When Fe_i in Si (silicon) (charge 0, spin 1, about Td symmetry, nucleus: Fe with 10 Si at 2.39 to 2.74 Å, part of the defect and with the most spin) is calculated with HSE (remark: transition-metal guests' couplings missed their lab check; the orbital term is left out, and may be large), the isotropic ⁵⁷Fe hyperfine coupling constant A_iso is -21.3 MHz and the ⁵⁷Fe dipolar hyperfine parameter A_dip (A∥ = A_iso + 2A_dip) is 0.00 MHz.